Simulation summary

| Formula | System | Theory | Remark | Frozen-atom removal energy (to take neutral H far away with every atom frozen) [eV] |
|---|---|---|---|---|
| Si(100)-(2×1), with one NH2 and one H on each dimer, and every NH2 on the same side of the row | recoil ejection of H from the surface, 1.18 nm² slab at 0 K, outermost H launched along the outward normal, 1 bond to substrate N | r2SCAN | this method missed its lab check on differences between elements' cohesive energies | 4.65 |